1. bare Cu(111) slab, reaction C8H18O3P* + H2O → OctPO3H2 + OH* at a full inhibitor layer of octylphosphonic acid (bound by OctPO3H2 → PC8H18O3* + ½ H2; 5.4 per nm²), supercell area 1.48 nm², p_gas = 10 Pa: transition-state theory on r2SCAN+rVV10 (remark: this method missed its lab check on layers' densities and losses; other bonds change too; with estimated vibrations) E_a,des of the gaseous product at 250 °C (Arrhenius) 1.34 eV, log10 A (s⁻¹) for desorption of the gaseous product at 250 °C 23.5, log10 of the desorption rate constant of the gaseous product in s⁻¹ at 250 °C 10.6
2. Si(100)-(2×1), with one H on each dimer atom, carrying the product of MoOF4 → MoOF4* (with new covalent bonds, with further changes of bonds), reaction MoF4(μ-O)* + H2 → MoHF3(μ-O)* + HF, supercell area 1.18 nm², p_gas = 10 Pa: transition-state theory on r2SCAN+rVV10 (remark: not checked against measurements; other bonds change too; the precursor's own reaction is doubtful) E_a,des of the gaseous product at 250 °C (Arrhenius) 0.29 eV, log10 A (s⁻¹) for desorption of the gaseous product at 250 °C 15.6, log10 of the desorption rate constant of the gaseous product in s⁻¹ at 250 °C 12.8
3. a-Al2O3 slab with 7.2 surface OH per nm², reaction C8H11O3Si* + H2 → C8H12O3Si + H* at a full inhibitor layer of trimethoxy(phenyl)silane (bound by SiPh(OMe)3 + H* → SiC8H11O2* + CH4O; 1.8 per nm²), supercell area 1.11 nm², p_gas = 10 Pa: transition-state theory on optB88-vdW//r2SCAN+rVV10 (remark: r2SCAN+rVV10 missed its lab check on layers' densities and losses; one patch of a glass that a learned potential made; other bonds change too; the slab has a lower form; with estimated vibrations) E_a,des of the gaseous product at 250 °C (Arrhenius) 1.87 eV, log10 of the desorption rate constant of the gaseous product in s⁻¹ at 250 °C 3.2
4. amorphous Si3N4 with 4.3 NH2 and 4.3 NH per nm², carrying the product of N-H* + Ru(dmpd)2 → N-Ru(dmpd)* + Hdmpd, reaction Ru(dmpd)* + H2 → RuH* + Hdmpd, supercell area 1.16 nm², p_gas = 10 Pa: transition-state theory on optB88-vdW//r2SCAN+rVV10 (remark: not checked against measurements; its edge-sharing tetrahedra may be unusually reactive; one patch of a glass that a learned potential made; the precursor's own reaction is doubtful; the slab has a lower form) E_a,des of the gaseous product at 250 °C (Arrhenius) 2.38 eV, log10 of the desorption rate constant of the gaseous product in s⁻¹ at 250 °C -3.0
5. amorphous HfO2 with 6.7 OH per nm², carrying the product of O-H* + MoOF4 → O-MoOF3* + HF, reaction MoOF3* + H2 → MoHOF2* + HF, 1.19 nm² cell, gas at 10 Pa: transition-state theory on optB88-vdW//r2SCAN+rVV10 (remark: not checked against measurements; one patch of a glass that a learned potential made; the precursor's own reaction is doubtful; with estimated vibrations) E_a,des of the gaseous product at 250 °C (Arrhenius) 0.52 eV, log10 of the desorption rate constant of the gaseous product in s⁻¹ at 250 °C 11.2
6. amorphous SiO2 with 4.1 OH per nm², reaction O-H* + Y(MeCp)3 → O-Y(MeCp)2* + MeCpH (Y(MeCp)3 = tris(methylcyclopentadienyl)yttrium), 1.45 nm² cell, gas at 10 Pa: transition-state theory on optB88-vdW//r2SCAN+rVV10 (remark: not checked against measurements; one patch of a glass that a learned potential made; the slab has a lower form) E_a,des of the gaseous product at 250 °C (Arrhenius) 0.92 eV, log10 of the desorption rate constant of the gaseous product in s⁻¹ at 250 °C 8.8
7. clean (100) surface of TiN, reaction C5H7N2* + H2 → IMe + H* at a full inhibitor layer of 1,3-dimethylimidazol-2-ylidene (bound by IMe → C5H7N2* + ½ H2; 3.4 per nm²), supercell area 1.78 nm², p_gas = 10 Pa: transition-state theory on rev-vdW-DF2//r2SCAN+rVV10 (remark: r2SCAN+rVV10 missed its lab check on layers' densities and losses) E_a,des of the gaseous product at 250 °C (Arrhenius) 1.43 eV, log10 of the desorption rate constant of the gaseous product in s⁻¹ at 250 °C 5.4
8. AlN(0001), with NH2 on three in four of the top Al atoms and NH3 on the rest, carrying the product of N-H* + MoCp2H2 → N-MoH2(C5H5)* + CpH, reaction MoH2(C5H5)* + H2 → MoH3* + CpH, supercell area 1.00 nm², p_gas = 10 Pa: transition-state theory on optB88-vdW//r2SCAN+rVV10 (remark: not checked against measurements; the polar slab has an unscreened field; the precursor's own reaction is doubtful) E_a,des of the gaseous product at 250 °C (Arrhenius) 2.37 eV, log10 of the desorption rate constant of the gaseous product in s⁻¹ at 250 °C -3.6